crystal & case & functional & Wiberg bond order from In to the ligand's S & Wiberg bond order from In to water \\
\hline
aqueous species In(CH₄N₂S)(H₂O)₅³⁺ & octahedral, singlet, ligand bound by 1 S; ligand, in any protonation state: thiourea & ωB97M-V/SMD//B3LYP-D4 with no outer waters & 0.70 & 0.30 \\